Calculated properties

| formula | symmetry | case | experiment | functional | remark | result |
|---|---|---|---|---|---|---|
| InGaZnO4 (amorphous, quench rate = 3 K/ps) | - | H atom (neighbours Zn at 1.81 Å (which has 4 O), Zn at 2.13 Å (4 O); nearest O at 2.35 and 2.39 Å) with the most spin in its sphere at interstitial H (charge 0; as H on metal; nearest metals Zn at 1.8 Å, Zn at 2.1 Å, In at 2.6 Å, Zn at 2.8 Å and In at 3.1 Å) | - | HSE06 on r2SCAN geometries | a learned potential made the glass; the structure isn't a minimum in HSE06; this form is never the stable one in HSE06 | isotropic ¹H hyperfine coupling 1112 MHz; principal ¹H hyperfine value (smallest in size) 1108 MHz; principal ¹H hyperfine value (middle in size) 1110 MHz; principal ¹H hyperfine value (largest in size) 1117 MHz |
| cleavage of the Si–C bond in Si(CH3)2(OH)-CH3, a molecular model of low-k organosilicate glass, by the OH⁻ ion in water | - | 3 further explicit waters, etchant at 1 mol/L, direct path with no adduct | - | ωB97M-V/SMD//B3LYP-D4 | this method missed its lab check | Gibbs energy of the reactant complex relative to the separated reactants (25 °C) 7.4 kJ/mol; Gibbs energy of the transition state relative to the separated reactants (Si-O forms, Si-C breaks and H transfer, 25 °C) 145.1 kJ/mol; Gibbs energy of the product complex relative to the separated reactants (25 °C) -92.7 kJ/mol |
| Ni2Si (nickel silicide) | Pnma | (100) surface plane, outer planes as cut: Ni/Si/Si/Ni at depths of 0.0/0.2/0.6/0.8 Å, axes: 5.0 × 3.7 × 7.0 Å | Ni2Si (Pnma): work function 4.9 eV | RPBE//rev-vdW-DF2 | not checked against measurements | work function 4.49 eV |
| an isolated pair of neutral Zr and Tc atoms | - | lowest electronic state found, classical scattering by the repulsive part of the potential, by centre-of-mass energy | - | scalar-relativistic r2SCAN | not checked against measurements | momentum-transfer cross section (at 100 eV) 4.38 Å²; momentum-transfer cross section (at 300 eV) 2.97 Å²; momentum-transfer cross section (at 1000 eV) 1.72 Å²; momentum-transfer cross section (at 3000 eV) 0.903 Å² |
| WSi2 | I4/mmm | (213) surface, axes: 3.2 × 3.2 × 7.9 Å | WSi2 (I4/mmm): work function 4.62 eV | r2SCAN+rVV10//rev-vdW-DF2 | not checked against measurements | work function 4.38 eV |
| amorphous Si2N2O with 1.7 NH2, 3.4 OH and 3.4 NH per nm² | - | surface N atom (bonded to 2 H and 2 Si; donating an H bond to N, donating an H bond to O; 2.1 Å below the adsorbate-free surface's top heavy atom) beside reacted hexafluoroacetylacetone (enol) (split into C5HF6O2 (with no bond to the surface) and H (on N)), coverage 0.85 per nm² | - | r2SCAN+rVV10 | one small patch, and a learned potential made the glass; the surface is metastable, as it has a lower form; other products may be lower | shortest bond length N-H 1.03 Å; longest bond length N-H 1.07 Å; shortest bond length N-Si 1.78 Å; longest bond length N-Si 1.79 Å; hydrogen-bond length from H to its acceptor (donated to N) 2.13 Å; hydrogen-bond length from H to its acceptor (donated to O) 1.60 Å |
| β-phase Si3N4 (0001) surface with areal densities of 6.0 NH2/nm² and 6.0 NH/nm² | - | band of the C-H stretch of CH3 bonded to N (mixed with the symmetric C-H stretch of CH2 bonded to C and N; the 4th highest in wavenumber of 4 such; 2 modes per cell) at the reacting site after the step N-H* + Hf(NEtMe)4 → N-Hf(NEtMe)3* + HNEtMe, 1.5 nm² cell | - | r2SCAN+rVV10 | such values missed their lab check in r2SCAN+rVV10; the product may have lower forms | harmonic wavenumber (intensity-weighted mean) 2903 cm-1; anharmonic wavenumber (Morse estimate) 2765 cm-1; harmonic wavenumber with D in place of H 2096 cm-1 |
| ZnO (zinc oxide) | - | Cu–vacancy defect pair (CuZn–VZn), charge 0, spin 3/2, about C1 symmetry, nucleus: Cu with 4 O at 1.82 to 1.94 Å, part of the defect and with the most spin | - | HSE06 | transition-metal guests' couplings missed their lab check; sensitive to the k-mesh; much of the isotropic part may be the PAW potential's error; rough, as it's sensitive to the k-mesh; the orbital term is left out, and may be large | isotropic ⁶³Cu hyperfine coupling a -166 MHz |
| amorphous Ga-Zn-O with Ga:Zn = 1:2 | - | Zn atom (neighbours O at 1.92, 1.97, 2.04 and 2.05 Å; nearest metal Zn at 2.87 Å; 4.65 Å from the defect) at an O vacancy (charge +1; the missing O was bonded to 2 Ga and 2 Zn; nearest metals Zn at 1.7 Å, Ga at 1.8 Å, Ga at 2.2 Å, Zn at 2.9 Å and Ga at 3.6 Å) | - | HSE06 on r2SCAN geometries | not checked against measurements; a learned potential made the glass; the isotropic part lacks core polarization; this form is never the stable one in HSE06 | isotropic ⁶⁷Zn hyperfine coupling 14.1 MHz; principal ⁶⁷Zn hyperfine value (smallest in size) 13.5 MHz; principal ⁶⁷Zn hyperfine value (middle in size) 13.5 MHz; principal ⁶⁷Zn hyperfine value (largest in size) 15.3 MHz |
| Co at the coincidence interface of Cu(111) with Ta-terminated trigonal Ta2N(0001) | - | substituting for Cu 1.0 Å from the interface plane, one solute atom per 0.72 nm², matched at 13:9 surface cells, rotated by 13.9°, Ta2N strained by -1.2% and -1.2% | - | r2SCAN | not checked against measurements; an idealized interface, with no sites tried inside the Ta2N | segregation energy from a substitutional site in bulk Cu (negative if bound) -0.26 eV |
| As dangling bond (backed by one Al, one Ga and one In) near the interface of Al2O3 on As-terminated In0.5Ga0.5As(001) | - | 1.0 Å into the In0.5Ga0.5As from interface 2, the lower As-terminated (001) face of In0.5Ga0.5As against Al2O3, total charge 0, reaction: As-H + HF → As-F + H2 | - | HISS | one path at one site in one model; an end point may not be fully relaxed; the path dips below its start; not checked against measurements | energy of the initial state relative to the neutral passivated site alone and HF in the gas 0.06 eV |
| Cu in place of one Rh atom 0.5 Å below the Si-terminated MnP-type RhSi(011) surface | - | axes b < a < c | - | rev-vdW-DF2 | this method missed its lab check on pure metals | substitution energy (Cu taken from solid Cu, Rh returned to solid Rh) 1.18 eV; segregation energy (from the like site 3.3 Å deep, negative if this site is favored) -0.27 eV |